Calculated properties

G0W0@ωB97X-D3(BJ)//ωB97X-D3(BJ) run on gaseous In(allyl)Me2, name: (allyl)dimethylindium (remark: not checked against measurements) finished: BE of occupied level 8 (levels counted from the highest, degeneracies grouped) = 15.9 eV, BE of occupied level 9 (levels counted from the highest, degeneracies grouped) = 18.3 eV, BE of occupied level 10 (levels counted from the highest, degeneracies grouped) = 21.4 eV, BE of occupied level 11 (levels counted from the highest, degeneracies grouped) = 23.7 eV, BE of occupied level 12 (levels counted from the highest, degeneracies grouped) = 23.8 eV, BE of occupied level 13 (levels counted from the highest, degeneracies grouped) = 24.8 eV
r2SCAN run on cubic indium phosphide (F-43m), pair made of Mg incorporated on the In sublattice and a P-on-In antisite, charge +1, Cs symmetry, local vibrational mode: the 10th highest of 12 found about its light atoms, in a phonon gap (remark: further local modes may be missing) finished: fraction of the mode's kinetic energy localized on the defect's Mg atom = 0.27, modal kinetic energy fraction (one P at 2.23 Å from the defect P) = 0.10, squared amplitude of the normalized mass-weighted eigenvector on a P atom 2.55 Å from the defect Mg = 0.05, fraction of the mode's kinetic energy on a P atom 2.50 Å from the defect's Mg atom (larger fraction of 2 such atoms) = 0.04, largest single-atom fractional contribution to the kinetic energy of the mode among 3 nearby indium atoms = 0.04, fraction of the mode's kinetic energy on a nearby In atom (2nd largest contribution among 3 such atoms) = 0.03
HSE06 on r2SCAN geometries run on a-GaZnO (Ga:Zn = 5:1), O atom (bonded to 3 Ga at 1.80 to 2.05 Å), defect-free, quenched sample 8 (remark: such values missed their lab check; a learned potential made the glass) finished: oxygen-17 quadrupolar coupling C_Q = -4.36 MHz
r2SCAN+rVV10 run on HNMe2 adsorbed on bare Ge(111), with adatoms and rest atoms (2×2), coverage 0.60 per nm², intact finished: shortest interfacial N-Ge bond, adsorbate N to substrate Ge = 2.25 angstrom, largest change in C-N bond length on adsorption = 0.016 angstrom